Q: What does RPBE ΔSCF on r²SCAN+rVV10 geometries give for a surface Ta atom (bonded to 9 Ta, and to N of the adsorbate; 0.1 Å above the adsorbate-free surface's top heavy atom) beside reacted NO (split into N (on Ta) and O (on Ta)) on adsorbate-free Ta(110) (coverage 0.81 per nm²) (remark: other products may be lower)?
A: The Ta 4f7/2 binding energy (referenced to the Fermi level, calibrated to one measured line) is 22.02 eV and the Ta 4f7/2 relative binding energy (substrate line set to zero) is 0.45 eV.